tetragonal GaNi6Cr (P4/mmm, no. 123) by r²SCAN -> unscreened plasma energy of the conduction electrons 3.33 eV, lowest unscreened intraband plasma energy over electric-field directions 2.98 eV, lowest volume plasmon energy E_p 13.02 eV, localized surface plasmon resonance quality factor −ε_1/ε_2 at 633 nm 0.45, percentage of solar radiation absorbed by an opaque slab 32 %, luminous transmittance of a 10 nm thick film 16 %
monoclinic BaAl2Cl8 (barium tetrachloroaluminate) (P2/c, no. 13) by r2SCAN+rVV10 -> V_zz at the Ba nucleus 4.73 ×10²¹ V/m², η_Q(Ba) 0.69, magnitude of C_Q(Ba) 27.0 MHz, Ba NQR frequency ν_NQR (highest line) 14.5 MHz, V_zz at the Al nucleus -0.43 ×10²¹ V/m², η_Q(Al) 0.99
RbScSnI6 (P312) by r2SCAN+rVV10 -> first-neighbor distance r(Sc–I) 2.90 Å, first-neighbor distance r(Sn–I) 3.15 Å, first-neighbor distance r(Rb–I) 3.57 Å
orthorhombic GaScS3 (Pnma, no. 62) by r²SCAN -> magnitude of C_Q(Ga) 5.94 MHz, Ga NQR frequency ν_NQR (highest line) 3.34 MHz
orthorhombic Ti3CS (Cmcm, no. 63) by r²SCAN -> 3d-projected electron count per Ti site in the occupied bands 3.0, mean energy of the filled titanium 3d states measured from the Fermi level -2.46 eV, 2p-projected electron count per C site in the occupied bands 3.4, mean energy of the filled carbon 2p states measured from the Fermi level -3.73 eV, 3p-projected electron count per S site in the occupied bands 4.6, mean energy of the filled sulfur 3p states measured from the Fermi level -6.21 eV
hexagonal Am2AtBr3 (P6_3mc, no. 186) by r2SCAN+rVV10 -> first-neighbor distance r(Am–Br) 3.00 Å, first-neighbor distance r(Am–At) 3.31 Å
V2O5 (C2/m) by r²SCAN -> 3d-projected electron count per V site in the occupied bands 2.9, occupied V 3d band center relative to the valence band maximum -3.25 eV, 2p-projected electron count per O site in the occupied bands 4.7, occupied O 2p band center relative to the valence band maximum -2.34 eV
monoclinic Rh2Sr2Sb (C2/c, no. 15) by r²SCAN -> N_4d(E_F) of Sr in states/(eV·Sr atom) 0.12, N_4d(E_F) of Rh in states/(eV·Rh atom) 0.17, N_5s(E_F) of Sb in states/(eV·Sb atom) 0.021, N_5p(E_F) of Sb in states/(eV·Sb atom) 0.16
orthorhombic Zn2NBr (Pna2_1, no. 33) by r²SCAN -> bulk modulus K 50 GPa
cubic ordered Cr3Ga0.5Al0.5 (Pm-3, no. 200) by r²SCAN -> mean Bader atomic volume of chromium 14.1 Å³, mean Bader atomic volume of gallium 17.4 Å³, mean Bader atomic volume of aluminum 13.7 Å³
hexagonal ordered MnAs0.5P0.5 (P-6m2, no. 187) by r²SCAN -> magnitude of C_Q(As) 2.72 MHz, As NQR frequency ν_NQR (highest line) 1.36 MHz, V_zz at the P nucleus 3.19 ×10²¹ V/m², η_Q(P) 0.00
monoclinic Rb6ICl5 (C2/m, no. 12) by r2SCAN+rVV10 -> first-neighbor distance r(Rb–Cl) 3.18 Å, first-neighbor distance r(Rb–I) 3.51 Å
orthorhombic Au2RhLa5 (Pbam, no. 55) by r²SCAN -> 5d-projected electron count per Au site in the occupied bands 9.5, mean energy of the filled gold 5d states measured from the Fermi level -4.95 eV
BaPd2GaAl (P4/nmm) by r²SCAN -> V/N 21.5 Å³/atom
orthorhombic ReAlCl8 (Cmcm, no. 63) by r2SCAN+rVV10 -> net magnetization 0.090 T
rhombohedral ordered Mg0.75Zn0.25Br2 (R-3m, no. 166) by r2SCAN+rVV10 -> E above hull 14 meV per atom, E_coh per atom 3.10 eV/atom, ρ 4.11 g/cm^3
triclinic OsP3O9 (P-1, no. 2), 189Os Mössbauer resonance by r²SCAN -> mean IS (rel. to Ir-189 source) 2.59 mm/s
orthorhombic Ni2YCa (Amm2, no. 38) by r²SCAN -> V/N 20.8 Å³/atom
C7H5NSSe (P21/c) by r2SCAN+rVV10 -> effective mass of electrons 2.60 m_e
orthorhombic SnPbMg2Rb4 (Amm2, no. 38) by r²SCAN -> m_e*[100] 0.11 m_e, electron effective mass along b 0.15 m_e, electron effective mass along [001] 0.19 m_e
orthorhombic Cr2V3B6 (Cmmm, no. 65) by r²SCAN -> unscreened plasma energy of the conduction electrons 4.23 eV, lowest unscreened intraband plasma energy over electric-field directions 3.69 eV, percentage of solar radiation absorbed by an opaque slab 41 %, luminous transmittance of a 10 nm thick film 24 %, hyperbolic window width 0.00 eV, mean imaginary part of the interband dielectric function from 800 to 2500 nm 42
Co(AsF3)2(AsF6)2 (P21/c) by r2SCAN+U+rVV10 -> 3d-projected electron count per Co site in the occupied bands 7.1, occupied Co 3d band center relative to the valence band maximum -1.96 eV, 4s-projected electron count per As site in the occupied bands 1.1, occupied As 4s band center relative to the valence band maximum -7.27 eV, 4p-projected electron count per As site in the occupied bands 1.1, occupied As 4p band center relative to the valence band maximum -4.75 eV
IrO2F (Cc), 193Ir Mössbauer spectrum by r²SCAN -> Ir IS vs. Ir metal -0.38 mm/s
hexagonal Ir3Zr5 (P6_3/mcm, no. 193) by r²SCAN -> CIE L* 80, a* coordinate in CIELAB color space 1, b* value 3, C* 3